Calculated properties

formula  space group  system  theory  remark  result
cubic BAs  F-43m  La on B's site  r2SCAN with HSE06 band edges  not converged with the cell's size; such peaks were too low in GaN  E_em (radiative e⁻ capture, initial charge +1) 1.24 eV
YAl3N4  Cm, #8  gallium substituting for yttrium (Ga_Y), ordered alloy  r2SCAN with HSE06 band edges + a polaron self-interaction correction  a charge may not be stable; such peaks were too low in GaN  E_em (radiative e⁻ capture, initial charge +1) 2.48 eV
CdI2-type HfS2  -  tin substituting for hafnium (Sn_Hf)  r2SCAN+rVV10 with HSE06 band edges  a charge may not be stable; such peaks were too low in GaN  PL peak position for radiative hole capture by the -1 charge state 1.21 eV
polar orthorhombic ZrO2  -  molybdenum substituting for zirconium (Mo_Zr)  r2SCAN with HSE06 band edges  such peaks were too low in GaN  E_em (radiative e⁻ capture, initial charge +1) 1.89 eV
3C-SiC  -  tungsten substituting for silicon (W_Si)  r2SCAN with HSE06 band edges  such peaks were too low in GaN  PL peak position for radiative hole capture by the +1 charge state 1.02 eV
alpha-Si3N4  -  palladium in an interstitial position (Pd_i)  r2SCAN with HSE06 band edges  a lower state may be missing; such peaks were too low in GaN  E_em (radiative e⁻ capture, initial charge +1) 3.09 eV
ordered Hf0.5Zr0.5O2  P21, #4  phosphorus substituting for zirconium (P_Zr), ordered alloy  r2SCAN with HSE06 band edges  such peaks were too low in GaN; this method missed its lab check on levels  PL peak position for radiative hole capture by the -1 charge state 1.66 eV
sinoite (Si2ON2)  -  manganese substituting for silicon (Mn_Si)  r2SCAN with HSE06 band edges  such peaks were too low in GaN; this method missed its lab check on levels  E_em (radiative e⁻ capture, initial charge 0) 3.02 eV